Calculated properties

platinum selenide (PtSe2), sheet, uniaxial strain of +1% in the sheet plane, transverse to the shortest primitive vector by LAK -> ionization energy 6.00 eV